Simulation summary

| compound | case | method | remark | min. S-O bond distance [Å] | longest S–O bond [Å] | S–C bond length [Å] | height along the surface normal, measured from the adsorbate-free slab's topmost heavy atom [Å] |
|---|---|---|---|---|---|---|---|
| dried amorphous SiO2, with strained, exposed Si and 1.4 free OH per nm² | S atom (bonded to 3 O and C) of intact adsorbed MeSO3H, coverage 0.69 per nm² | r²SCAN+rVV10 | one small patch, and a learned potential made the glass; the surface is metastable, as it has a lower form; at best metastable, as a reacted form is lower | 1.42 | 1.55 | 1.76 | 0.9 |
| hydroxyl-terminated MgO(111) with 13.1 bridging OH groups per square nanometer | S atom (in CH3O3S; bonded to 3 O and C) of the adsorbed product of the step OH* + MeSO3H → O3SMe* + H2O, coverage = 1.09/nm2 | r²SCAN+rVV10 | the product may have lower forms | 1.45 | 1.51 | 1.77 | 1.8 |
| hydroxylated hexagonal La2O3(0001), with 10.0 OH per nm² | S atom (in CH3O3S; bonded to 3 O and C) of the adsorbed product of the step OH* + MeSO3H → O3SMe* + H2O, coverage 0.83 per nm² | r²SCAN+rVV10 | one of several forms of this termination; the surface is metastable, as it has a lower form; the product may have lower forms | 1.45 | 1.49 | 1.77 | 1.3 |